Computed values

[transition-state theory on HSE06-D3(BJ)//r2SCAN+rVV10] Si(100)-(2×1) with one OH and one H per dimer, all OH on the same side of the dimer row, reaction O-H* + O-AlCl2* → (O)2AlCl* + HCl (later ligand exchange; following O-H* + AlCl3 → O-AlCl2* + HCl; the grafted Al is bonded to one O and one OH of the surface), 1.18 nm² surface cell (remark: r2SCAN+rVV10 missed its lab check on barriers; the products lie above the transition state): log10(k/s⁻¹) at 100 °C = -0.6, log10(k/s⁻¹) at 200 °C = 2.2, log10(k/s⁻¹) at 300 °C = 4.1, log10(k/s⁻¹) at 400 °C = 5.4
[transition-state theory on rev-vdW-DF2//r2SCAN+rVV10] α-cristobalite SiO2(101) with 4.9 single silanols per nm², etch step (*O)3SiF + HF(g) + H2O(g) → (*O)2SiF2 + *OH + H2O(g) (HF breaking the Si-O back bond, with H2O as the proton's relay), 1.63 nm² cell (remark: r2SCAN+rVV10 missed its lab check on barriers; a lower path may exist; the products lie above the transition state): lg(k/s⁻¹) at 25 °C, reactant already adsorbed = -10.7, lg(k/s⁻¹) at 250 °C, reactant already adsorbed = -1.4, lg(k/s⁻¹) at 600 °C, reactant already adsorbed = 3.6